DFT results

Compound  Space group  Theory  Formation energy [eV per atom]
NdUH2Br4  P-6m2  r²SCAN+rVV10  -1.57